Relaxed structures from a DFT study of a free-standing (111) film of 5 cation layers cut from polar orthorhombic (Pca21) HfO2; polar axis c, with 1 NH3 taken up on each face per 45 Å² cell

They can include metastable forms, forms that only their symmetry keeps from distorting, and reference structures, such as a clean host or a free molecule. Many lattices were held, and may come from another functional. Learned potentials proposed many of the starting structures, and made any amorphous part.

A film (6 H, 20 Hf, 2 N and 40 O atoms), relaxed in r2SCAN+rVV10:
68
Lattice="7.1084 0 0 3.5377 6.319 0 0 0 31.3" pbc="T T F"
H 4.842 1.676 6.998
H 6.373 1.154 7.372
H 5.115 0.13 7.616
N 5.394 1.122 7.642
O 8.74 4.955 8.557
O 4.592 6.27 8.779
O 3.447 2.64 8.949
O 7.07 2.53 9.363
Hf 3.362 4.868 9.588
Hf 1.816 1.578 9.686
Hf 5.143 1.87 9.851
Hf 7.325 4.531 9.931
O 3.519 0.304 10.251
O 5.235 4.036 10.337
O 9.015 3.647 10.698
O 6.282 0.138 10.788
O 1.553 1.323 11.68
O 4.532 2.087 11.779
O 7.154 4.622 12.019
Hf 3.455 0.439 12.503
Hf 5.341 3.735 12.693
O 3.374 4.489 12.659
Hf 7.069 0.248 12.803
Hf 8.786 3.297 12.768
O 6.898 2.3 13.274
O 5.393 5.748 13.409
O 5.123 0.114 13.526
O 2.831 1.993 13.819
O 8.162 4.036 14.597
O 5.092 3.442 14.677
O 7.161 0.255 14.961
Hf 6.967 2.468 15.506
Hf 8.863 5.688 15.622
O 3.338 0.119 15.672
Hf 5.179 5.348 15.704
Hf 3.537 2.234 15.779
O 5.382 1.414 16.334
O 3.305 4.266 16.261
O 1.559 2.081 16.448
O 6.398 4.015 16.772
O 8.642 5.444 17.647
O 4.578 5.991 17.551
O 3.591 2.253 17.924
Hf 3.384 4.435 18.448
Hf 1.751 1.335 18.516
O 6.868 2.105 18.574
Hf 5.154 1.033 18.701
Hf 7.053 4.25 18.772
O 6.839 6.271 19.217
O 8.905 3.384 19.306
O 5.085 4.062 19.432
O 9.926 5.991 19.727
O 1.48 1.078 20.499
O 4.583 1.692 20.546
O 7.129 4.265 20.941
Hf 3.364 0.15 21.524
Hf 8.677 2.846 21.492
Hf 5.274 3.415 21.552
O 3.226 4.069 21.582
Hf 10.46 6.232 21.659
O 6.845 2.028 22.166
O 5.205 5.431 22.225
O 8.627 6.075 22.443
O 2.672 1.649 22.671
H 3.897 2.406 23.636
N 4.77 2.964 23.742
H 5.478 2.394 24.19
H 4.584 3.787 24.302
